Simulation summary

| crystal | symmetry | case | method | remark | ZPL energy for electron capture by the 0 charge state [eV] | lattice relaxation energy for electron capture by the 0 charge state [eV] | emission peak energy for radiative electron capture in charge state 0 [eV] | FWHM at 300 K of the luminescence from electron capture by a centre of charge 0 [eV] |
|---|---|---|---|---|---|---|---|---|
| orthorhombic silicon carbodiimide nitride (Si2CN4) | Aea2, #41 | Gd substitutional on C | hybrid DFT (HSE06) | not checked against measurements | 3.25 | 1.62 | 1.64 | 0.81 |